DFT results

[r2SCAN] Mn2NbGa [P4/mmm]: manganese electric field gradient (Vzz) = -1.66 ×10²¹ V/m², (Vxx − Vyy)/Vzz at the Mn site = 0.00, size of the Mn NMR quadrupolar coupling CQ = 13.2 MHz, highest nuclear quadrupole resonance frequency of manganese = 3.97 MHz, niobium electric field gradient (Vzz) = 4.30 ×10²¹ V/m², (Vxx − Vyy)/Vzz at the Nb site = 0.00
[r2SCAN+rVV10] SrPb2As2 [R-3m]: strontium electric field gradient (Vzz) = 0.18 ×10²¹ V/m², (Vxx − Vyy)/Vzz at the Sr site = 0.00, size of the Sr NMR quadrupolar coupling CQ = 1.31 MHz, highest nuclear quadrupole resonance frequency of strontium = 0.218 MHz, lead electric field gradient (Vzz) = -10.8 ×10²¹ V/m², (Vxx − Vyy)/Vzz at the Pb site = 0.00
[r2SCAN+U+rVV10] ScInVCl6 [P-31c]: scandium electric field gradient (Vzz) = 0.048 ×10²¹ V/m², (Vxx − Vyy)/Vzz at the Sc site = 0.00, size of the Sc NMR quadrupolar coupling CQ = 0.255 MHz, highest nuclear quadrupole resonance frequency of scandium = 0.055 MHz, indium electric field gradient (Vzz) = -2.40 ×10²¹ V/m², (Vxx − Vyy)/Vzz at the In site = 0.00
[r2SCAN] Ca2NiPd4As3 [P-4m2]: calcium electric field gradient (Vzz) = -0.37 ×10²¹ V/m², (Vxx − Vyy)/Vzz at the Ca site = 0.29, size of the Ca NMR quadrupolar coupling CQ = 0.361 MHz, highest nuclear quadrupole resonance frequency of calcium = 0.077 MHz, nickel electric field gradient (Vzz) = -4.12 ×10²¹ V/m², (Vxx − Vyy)/Vzz at the Ni site = 0.00